A (010) slab of Y₂PtGa₂ (thickness: approx. 8 Å, indexing: ordered cell, substitution: Al for outermost Ga) was studied in DFT-PBEsol, where its mean NN distance equals 2.671 angstrom, its separation of the outermost nuclei along the surface normal equals 6.758 angstrom and its distance from a substituted site to the nearest host atom in the film equals 2.468 angstrom.
Within rVV10, a 2D form of Nb₂CSTe (space group P3m1, no. 156) (2L) (remark: doubtful) is found to have a work function φ of 6.0 eV.
Ge₃SeTe₂(11-20) (space group P3m1, no. 156) (t_film = 10.2 Å) was studied in hybrid DFT (HSE06), where its ionisation energy equals 5.1 eV.
SrCd₂(110) (space group Imma, no. 74) (t_film = 6.4 Å) was studied in DFT (r2SCAN), where its mean density of states in a window of roughly ±0.2 eV centred on E_F equals 0.649 states/eV per atom.
SnSSe (space group F-43m, no. 216) was studied in DFT-PBEsol, where its volume equals 25 Å³/atom.
The (010) surface of Ag2Al (space group Cm) (7.3 Å film) was studied in DFT (r2SCAN), where its work function φ equals 4.3 eV.
Within HISS, V₅S₄ (space group I4/m, no. 87) is found to have a mean density of states in a window of roughly ±0.4 eV centred on E_F of 0.356 states/eV per atom.
Within DFT-PBEsol, Cr2FeRhN (space group P4/mmm) (remark: doubtful) is found to have a unit cell dimension a of 3.773 angstrom and a c lattice constant of 3.719 angstrom.
Within DFT-PBEsol, Mn₃Ir₂Pt₁₀Ga (space group P4mm, no. 99) (dopant pair: middle) is found to have a mean density of states in a window of roughly ±0.4 eV centred on E_F of 0.796 states/eV per atom, a spin polarisation of the electronic states near the Fermi level of 36.46 %, a total spin moment m_s of the cell of 11.29 μ_B, a max. atomic spin moment m_s of 3.716 μ_B and an energy of the pair relative to the two isolated defects of 0.106 eV.
Within hybrid DFT (HSE06), Ca₄Bi₄O₈IBrCl₂ (space group Cm, no. 8) is found to have a volume of 20 Å³/atom.
In₄Nb₂VPO₁₆ (space group Imm2, no. 44) was studied in LDA+U (remark: doubtful: it includes the strain energy of another functional's geometry), where its ΔE_mix vs. Amm2 In₂NbVO₈ and Amm2 In₂NbPO₈ equals 3.657 meV per atom.
Within hybrid DFT (HSE06), the (10-11) surface of SrMg2As2 (space group P-3m1) (13.5 Å film) is found to have a calculated minimum direct energy gap of 2.170 eV.
Within DFT (r2SCAN), Ru₅Co(10-10) (space group R32, no. 155) (t_film = 8.0 Å) is found to have a surface energy γ of 3.2 J/m^2.
A neutral S-on-In antisite (SIn) (next to 1 Ga and 3 Se) in a sheet of In₃GaSe₃S (calculated in a cell of 32 atoms) was studied in HISS (remark: doubtful), where its ionisation energy equals 6.6 eV.
USeO₅ (space group P2₁/m, no. 11) was studied in HISS, where its calculated VBM–CBM gap equals 5.2 eV.
In₃GaSb₄ (space group I-42m, no. 121) was studied in DFT (r2SCAN), where its unit cell dimension a equals 6.459 angstrom and its c lattice constant equals 12.85 angstrom.
Within HISS+SOC, a sheet of ScTaO4 (space group P2/m) (1 layer) is found to have an E_vac − E_CBM of 3.9 eV.
Within optB86b-vdW, Zr₂Rh₂Au(100) (space group P4/mbm, no. 127) (t_film = 11.0 Å) (remark: doubtful: it includes the strain energy of another functional's geometry) is found to have a surface energy γ of 2.1 J/m^2.
PtNi₂Si₃(11-20) (space group R3m, no. 160) (t_film = 5.6 Å) was studied in HSE12 (remark: doubtful: it includes the strain energy of another functional's geometry), where its surface energy γ equals 1.6 J/m^2.
Na₄H₁₂N₈C₈O₁₁F (space group Cm, no. 8) was studied in DFT (r2SCAN), where its calculated energy of the lowest unoccupied state relative to the highest occupied state equals 1.247 eV.
Within DFT-PBEsol, an Al atom occupying an In lattice site (AlIn) (site 3 of 3) in In₃Ga₃P₂Sb₄ (space group Cm, no. 8) (on 1 of 9 sublattice sites) is found to have a ΔE_sub of -0.4 eV.
Mn₄GaGe (space group Cmcm, no. 63) was studied in DFT (r2SCAN), where its spin polarisation of the electronic states near the Fermi level equals -40.51 % and its max. atomic spin moment m_s equals 3.950 μ_B.
InBi(100) (space group I4/m, no. 87) (t_film = 12.0 Å) was studied in DFT (r2SCAN), where its mean NN distance equals 3.135 angstrom, its film thickness measured between the outermost atomic centers equals 9.519 angstrom and its minimum atomic pair distance r_min equals 3.078 angstrom.
Within DFT (r2SCAN), BaSrPtZn (space group R3m, no. 160) (remark: doubtful) is found to have an average band velocity magnitude at E_F of 3.404 10⁵ m/s.